Calculated properties

1. RhNdGe3 (I4mm): r2SCAN crystal density 7.95 g/cc, energy relative to competing phases -4 meV per atom, density of states at the Fermi level 0.29 per eV per atom
2. CaY6Bi2MgSe6 (Fm-3m): r²SCAN+rVV10 formation energy -1.7 eV atom⁻¹
3. GaAsSe4 (I-4), temperature: 900, bands: hse06, carriers: electrons, doping: 19: AMSET without the carriers' screening of phonons (r²SCAN's bands fitted to HSE06's, with spin-orbit coupling) thermoelectric power from AMSET for 10¹⁹ electrons/cm³ at 900 K -358 uV/K, peak n-type thermoelectric power factor S²σ at 900 K from AMSET 4.7 μW/(cm K²), AMSET-calculated best-axis power factor (PF) at 900 K, maximized over electron concentration 5.5 μW/(cm K²), n-type power factor anisotropy at 900 K (AMSET, best-axis peak over worst-axis value at the same doping) 1.3, maximum n-type thermoelectric figure of merit at 900 K for an assumed κ_L 0.35
4. Cs2BiSb (P212121), temperature: 300: Boltzmann equation in r²SCAN+rVV10 mean phonon thermal conductivity κ_ph at 300 K calculated using r2SCAN with van der Waals corrections 0.23 W m-1 K-1, smallest eigenvalue of the κ_L tensor at 300 K (r2SCAN-BTE) 0.18 W m-1 K-1, r2SCAN Boltzmann-transport lattice thermal conductivity anisotropy (highest/lowest direction) at 300 K 1.71, mean fractional phonon linewidth at T = 300 K from r²SCAN Boltzmann transport calculations 5.00 %, fraction of the phonon thermal conductivity carried by interband tunneling at 300 K (r2SCAN BTE) 34.00 %
5. hexagonal tantalum diboride: r2SCAN signed spin polarisation of the current (majority +, minority −) 0.00 %, minimum plasma energy ħω_p over all directions 9.35 eV, largest principal value of the plasma frequency tensor 9.65 eV, electron mean free path–resistivity product λρ_0 5.8 10⁻¹⁶ Ω m², best-axis resistivity scaling figure of merit ρ_0 × λ 5.6 10⁻¹⁶ Ω m², ρ_0λ along the worst transport axis 5.9 10⁻¹⁶ Ω m²
6. β-gallium nitride, temperature: 300, bands: hse06, carriers: holes, doping: 19: perturbation theory (r²SCAN) ε_∞ (AMSET input) 5.5
7. ScTi4C5 (I4/m): r2SCAN formation energy -0.8 eV atom⁻¹
8. Sb2TeSe2(0001) (R-3m): r²SCAN+rVV10 surface energy γ 0.2 J m-2
9. IrCo3(10-10) (P63/mmc): r2SCAN electron work function 4.7 eV
10. InRhMg(100) (P42/mmc): r2SCAN surface energy γ 1.1 J m-2
11. Sc2Si3(110) (Fdd2): r2SCAN surface energy γ 1.1 J m-2
12. ScO (Fm-3m): r2SCAN net spin moment 0.0 μB/atom
13. VNbLi2S4 (Pmma): r²SCAN+rVV10 computed Kane energy at the minimum direct band gap 0.00 eV
14. Al3Ir2(015) (Immm): r2SCAN electron work function 4.6 eV
15. Ta3ScO6 (P-62m): HSE06 computed direct band gap 2.13 eV
16. Sn3TiO5 (P4mm): r2SCAN formation energy -2.0 eV atom⁻¹
17. Mo2W2Ga3Se11 (C2): DD-r²SCANH with spin-orbit coupling computed E_gap 1.7 eV
18. CuTmO3 (Pnma): r²SCAN+U+rVV10 (remark: 4f levels left out) computed absorption onset relative to the band gap 0.09 eV
19. WBaO3F2 (Ama2): HSE06 computed E_gap 5.5 eV
20. Ru2SiS4 (Fd-3m), (110) surface: r2SCAN surface energy γ 0.9 J m-2
21. Sn3Mn10Ca4K6Sb7 (P4mm): PBEsol average volume per atom 26 Å³/atom
22. BeCu2SiS4 (I-42m): r2SCAN average volume per atom 17 Å³/atom
23. Y3LaBaSi3O13 (P63), temperature: 300: Boltzmann equation in the hybrid HSE06 mean phonon thermal conductivity at 300 K from Boltzmann transport with the HSE06 hybrid functional 1.65 W m-1 K-1, phonon thermal conductivity κ_ph in the direction where it is lowest, from the Boltzmann equation with HSE06 at 300 K 1.47 W m-1 K-1, HSE06 Boltzmann-transport lattice thermal conductivity anisotropy (highest/lowest direction) at 300 K 1.18, HSE06 average phonon linewidth-to-frequency ratio at 300 K 3.3 %, relative coherence contribution to the lattice thermal conductivity at 300 K (BTE, HSE06) 31.53 %
24. AuHg2PO4(210) (Pbam): r2SCAN surface energy γ 0.5 J m-2
25. In2Nb2CS2 (R-3m): r2SCAN rms group velocity of electrons at the Fermi energy 8.07 10⁵ m/s, intraband plasma frequency for a-axis polarisation 6.23 eV, ω_p (E ∥ b) 6.23 eV, ħω_p,c 2.18 eV, average plasma frequency parallel to the layers calculated with r2SCAN 6.23 eV
26. Ta3W2B12 (R-3m): r2SCAN crystal density 11.10 g/cc, energy relative to competing phases 44 meV per atom, E_coh 7.23 eV atom⁻¹, density of states at the Fermi level 0.22 per eV per atom
27. Ga2Cu2Se3S (C2): HSE06 net spin moment 0.0 μB/atom
28. ZnBi2 (P41212): r2SCAN crystal density 7.62 g/cc, energy relative to competing phases 95 meV per atom, E_coh 1.92 eV atom⁻¹
29. HfAlTe3(0001) (R-3): r2SCAN valence band maximum below the vacuum level 5.1 eV
30. Mn2TiO6 (P-31m): r²SCAN+U, Reuss's bound at 300 K K_R (300 K, r2SCAN+U) 232.2 GPa
31. Cd4Cu5Mg(121) (P4/m): r2SCAN surface energy γ 1.0 J m-2
32. MoNbN2 (P-6m2): r2SCAN K_0 349 GPa